Calculated properties

compound, symmetry, system, theory, remark, result
MgTaRuAu, F-43m, -, DFT (r2SCAN), -, crystallographic density Dx 12.80 g/cm^3; average nearest-neighbor distance ⟨dNN⟩ 2.768 Å; a-axis lattice constant 6.393 Å; mean distance between the gold site and the 8 closest atoms 2.768 Å
C6H4F4Br2N2, P-1, -, PET-MAD-S 1.6+D3(BJ) (machine-learned potential), -, volume 13 Å^3/atom
YAsO4, P21/c, -, rSCAN, -, orientationally averaged effective hole mass (harmonic average) 1.369 mₑ
Ni5Pd2Zn, I4/mmm, -, DFT (r2SCAN), -, DOS within ~0.2 eV of EF 0.968 states/eV per atom; spin polarization around the Fermi energy -68.94 %; maximum site-projected spin moment 0.617 Bohr magnetons
Co4Ni3, I4/mmm, -, DFT-PBEsol, -, crystallographic density Dx 9.423 g/cm^3; average nearest-neighbor distance ⟨dNN⟩ 2.438 Å; a-axis lattice constant 2.443 Å; c-axis length 24.31 Å; mean distance between the nickel site and the 12 closest atoms 2.453 Å
Rb2SeCl4Br2, I4/mmm, -, hybrid DFT (HSE06), -, volume 31 Å^3/atom
LiSb3O4Br2, Amm2, "+2% biaxial strain in the (100) plane, other dimensions held", DD-RSH-CAM, -, calculated min. direct gap 3.832 eV
BaMgAg2As2O8, P-3, in the unit cell of BaMgAg2V2O8, DFT (r2SCAN), doubtful, orientationally averaged effective hole mass (harmonic average) 2.053 mₑ